Computed values

crystal & space group & system & method & remark & result \\
\hline
TaNiSi & F$\bar{4}$3m & - & DFT (PBEsol) & - & formation energy -0.38 eV/atom \\
LaAgIn$_{3}$ & I4mm & - & BEEF-vdW & - & incompressibility 50 GPa \\
YGaSi$_{2}$ & P4/mmm & - & r2SCAN+rVV10 & - & DOS near E$_{F}$ (about ±0.2 eV) 0.359 states/eV per atom \\
ordered Mg$_{0.5}$Cd$_{0.25}$Zn$_{0.25}$O & Pmmm & - & HSE06 hybrid DFT & doubtful: it includes the strain energy of another functional's geometry & formation energy -1.93 eV/atom \\
Au$_{4}$CuSi & P4/mmm & - & DFT (PBEsol) & - & wavenumber of the lowest-lying optical phonon at the Brillouin zone centre (negative if imaginary) 43.92 cm-1 \\
Ni$_{4}$SeO$_{3}$ & I$\bar{4}$2m & - & PBEsol+DMFT & - & largest long-lived d-shell local moment in the paramagnetic state 0.723 μ_B; largest unscreened (instantaneous) d-shell local moment 1.345 μ_B; ratio of the quasiparticle effective mass to the band mass 3.244 \\
BaZrAsPO$_{8}$ & Cm & -2.4% (001) biaxial strain, out-of-plane dimension fixed & EV93 & - & ⟨ε$_{∞}$⟩ 3.121; long-wavelength refractive index n$_{∞}$ averaged over polarisation directions 1.767 \\
Ba$_{3}$Zn$_{2}$Sb$_{4}$ & C2/m & - & SCAN+rVV10 & - & theoretical bandgap 0.00 eV \\
BaZn$_{3}$Al & I4mm & - & optPBE-vdW & - & atomic volume 23.3 Å3/atom \\
ordered Hf$_{1.5}$Ti$_{0.5}$Pd & P4mm & - & MACE-MPA-0 (machine-learned potential) & - & wavenumber of the lowest-lying optical phonon at the Brillouin zone centre (negative if imaginary) 60.98 cm-1 \\
ordered Zn$_{0.25}$Hg$_{0.75}$S$_{0.75}$Se$_{0.25}$ & R3m & - & Stillinger-Weber (force field) & - & c$_{44}$ 21.83 GPa; Poisson's ratio (Voigt–Reuss–Hill average) 0.348; polycrystalline P-wave velocity 3.844 km s⁻¹; polycrystalline transverse sound velocity 1.857 km s⁻¹; Debye temperature from elastic wave velocities 214.5 K \\
Pb$_{2}$Sn$_{2}$HgTe$_{5}$ & Cm & - & PET-MAD-S 1.6 (machine-learned potential) & - & formation energy -0.35 eV/atom \\
Bi2Te3-type In$_{2}$Te$_{3}$ & R$\bar{3}$m & under uniaxial strain of -2.4% in the [0001] direction & r2SCAN meta-GGA & - & DOS near E$_{F}$ (about ±0.2 eV) 0.219 states/eV per atom \\
ordered In$_{0.25}$Al$_{0.75}$P$_{0.5}$Sb$_{0.5}$ & R3m & +1.5% isotropic strain within the (0001) plane & r2SCAN meta-GGA & - & E(ε) − E(0) 4.989 meV atom⁻¹; direction-averaged in-plane stress σ$_{ip}$ (positive for tension) 1.994 GPa \\
A15 Ti$_{3}$Pt & - & - & HSE06 hybrid DFT & - & DOS near E$_{F}$ (about ±0.2 eV) 0.889 states/eV per atom \\
ordered Hg$_{0.5}$Zn$_{0.5}$Se$_{0.75}$Te$_{0.25}$ & P$\bar{4}$m2 & - & HSE06 hybrid DFT & - & atomic volume 27.5 Å3/atom \\